Computed values

Calculations on the zincblende AlSb(110) surface (17.4 Å thick) with MACE-MPA-0+D3(BJ) (machine-learned potential) yield a surface energy γ of 0.74 J/m^2.